crystal	space group	theory	result
trigonal SrYZn$_2$Ga$_2$	P$\bar{3}$m1	DFT (r2SCAN)	ΔE$_f$ -0.57 eV per atom
Rb4Mg3SnCl12	Im-3m	r2SCAN+rVV10	energy spacing of the two uppermost valence bands 1.13 eV
tetragonal Y$_4$NiB$_{14}$	P4/mnc	DFT (r2SCAN)	mean imaginary part of the interband dielectric function from 800 to 2500 nm 30
tetragonal CsK$_2$SbS$_4$	I$\bar{4}$2m	r2SCAN+rVV10	EFG V$_{zz}$ (Cs) -6.94 ×10²¹ V/m²; EFG asymmetry parameter η at the Cs site 0.00; Cs NQCC (absolute value) 0.575 MHz; highest ν$_{NQR}$(Cs) 0.123 MHz; EFG V$_{zz}$ (K) 3.43 ×10²¹ V/m²; EFG asymmetry parameter η at the K site 0.00
monoclinic C$_4$H$_{14}$Li$_2$O$_{12}$P$_4$	C2/c	r2SCAN+rVV10	electron effective mass m$_n$* (density of states) 0.73 m₀; effective density of states at the conduction band edge at 300 K 1.6e+19 per cm³; energy offset of the second conduction band from the first 1.27 eV; hole mass 3.9 m₀; m*$_{DOS}$,h 3.8 m₀; valence-band effective DOS at 300 K 1.8e+20 per cm³
orthorhombic MnFePtGa	Imm2	r2SCAN + SOC	MCA constant 8.86 MJ/m³; E$_{MAE}$ 1.5 meV per magnetic atom
NaCaBeCl5	C2/c	r2SCAN+rVV10	energy spacing of the two uppermost valence bands 0.00 eV
rhombohedral YNi$_4$ZnGa$_2$	R$\bar{3}$m	DFT (r2SCAN)	average Bader volume per Y atom 15.5 Å³; average Bader volume per Ni atom 14.6 Å³; average Bader volume per Zn atom 10.9 Å³; average Bader volume per Ga atom 14.3 Å³